DFT results

Calculations on trigonal GaAlN2 (P3m1, No. 156) (+1.5% [0001]/[1-100] shear strain) with DFT (PBE) yield a mean nearest-neighbor separation of 1.925 Å, a shortest bond length from N to its first coordination sphere of 1.910 Å and a maximum distance from N to its first-shell neighbors of 1.987 Å.
Calculations on hexagonal TiSiC2 (P63mc, No. 186) (lattice parameters set to ZrSiC2 values) with DFT (PBEsol) yield a mean nearest-neighbor separation of 2.013 Å and a ⟨d⟩ from the Ti site to its 4 NNs of 2.092 Å.
With DFT (PBE), we obtain for aluminum nitride ((10-10) in-plane biaxial strain of -2.4%, no out-of-plane cell relaxation) a mean nearest-neighbor separation of 1.873 Å, a shortest bond length from N to its first coordination sphere of 1.873 Å and a maximum distance from N to its first-shell neighbors of 1.884 Å.
With DFT (PBEsol), we obtain for AlInO3 (P63/mmc) (on the lattice of ScInO3) a mean nearest-neighbor separation of 2.048 Å and a ⟨d⟩ from the Al site to its 5 NNs of 1.988 Å.
Calculations on K2TaNbO6 (R3m) (-4.5% biaxial strain in the (11-20) plane, other dimensions held) with r2SCAN meta-GGA yield a mean nearest-neighbor separation of 2.065 Å, a shortest bond length from K to its first coordination sphere of 2.653 Å and a maximum distance from K to its first-shell neighbors of 2.832 Å.
With DFT (PBE), we obtain for Hf3Ti2N5 (R-3m) (+2% uniaxial strain along [0001], other dimensions held) a mean nearest-neighbor separation of 2.221 Å, a shortest bond length from Ti to its first coordination sphere of 2.165 Å and a maximum distance from Ti to its first-shell neighbors of 2.221 Å.
With DFT (PBE), we obtain for a sheet of W2SSe3 (+0.5% biaxial strain in its plane) a mean nearest-neighbor separation of 2.527 Å, an out-of-plane distance between the outermost atoms of 3.827 Å, a shortest bond length from W to its first coordination sphere of 2.471 Å and a maximum distance from W to its first-shell neighbors of 2.826 Å.
With r2SCAN meta-GGA, we obtain for a sheet of SnS2 a mean nearest-neighbor separation of 2.573 Å, an out-of-plane distance between the outermost atoms of 2.925 Å, a cell length a of 3.667 Å and a ⟨d⟩ from the Sn site to its 6 NNs of 2.573 Å.
With DFT (PBEsol), we obtain for rock-salt CaSe (Fm-3m) (+2.4% uniaxial strain along [111], other dimensions held) a mean nearest-neighbor separation of 2.961 Å, a shortest bond length from Ca to its first coordination sphere of 2.961 Å and a maximum distance from Ca to its first-shell neighbors of 2.961 Å.
Calculations on a sheet of BiSb3Se6 with DFT (PBE) yield a mean nearest-neighbor separation of 2.816 Å, an out-of-plane distance between the outermost atoms of 6.970 Å, a cell length a of 4.085 Å, a b-axis lattice constant of 7.108 Å and an average Se-site bond length (first coordination sphere) of 2.937 Å.
Calculations on HfMo2N3 (P63/mmc) (+3% biaxial strain in the (11-20) plane, other dimensions held) with r2SCAN meta-GGA yield a mean nearest-neighbor separation of 2.247 Å, a shortest bond length from Hf to its first coordination sphere of 2.288 Å and a maximum distance from Hf to its first-shell neighbors of 2.302 Å.
Calculations on tetragonal TaCuAl2 (I4/mmm, No. 139) (lattice parameters set to TaTiAl2 values) with DFT (PBE) yield a mean nearest-neighbor separation of 2.828 Å and a ⟨d⟩ from the Cu site to its 12 NNs of 2.853 Å.
Calculations on trigonal ScBN2 (P-3m1, No. 164) (lattice parameters set to AlBN2 values) with rev-vdW-DF2 yield a mean nearest-neighbor separation of 1.789 Å and a ⟨d⟩ from the Sc site to its 3 NNs of 1.919 Å.
Calculations on cubic Ca2ZrFeO6 (Fm-3m, No. 225) (lattice parameters set to Sr2ZrFeO6 values) with DFT (PBE) yield a mean nearest-neighbor separation of 2.094 Å and a ⟨d⟩ from the Ca site to its 12 NNs of 2.809 Å.
Calculations on rhombohedral HgZnTe2 (R3m, No. 160) (+1.5% [1-100]/[0001] shear strain) with r2SCAN meta-GGA yield a mean nearest-neighbor separation of 2.714 Å, a shortest bond length from Hg to its first coordination sphere of 2.803 Å and a maximum distance from Hg to its first-shell neighbors of 2.824 Å.
With DFT (PBE), we obtain for monoclinic Bi4AsO4Br (C2/m, No. 12) ((001) in-plane biaxial strain of -3%, no out-of-plane cell relaxation) a mean nearest-neighbor separation of 2.422 Å, a shortest bond length from Bi to its first coordination sphere of 2.236 Å and a maximum distance from Bi to its first-shell neighbors of 2.391 Å.